compound  space group  functional  result
LuCoIn5  P4/mmm  DFT-HSE06  elastic constant C33 127.8 GPa; elastic constant C44 32.34 GPa; Poisson's ratio (Hill average) 0.292; longitudinal speed of sound in a polycrystal 3.776 km/s; transverse speed of sound in a polycrystal 2.048 km/s; elastic Debye temperature 244.5 K
WZrMo2S8  P-6m2  rVV10  elastic constant C33 55.87 GPa; elastic constant C44 9.06 GPa; Poisson's ratio (Hill average) 0.288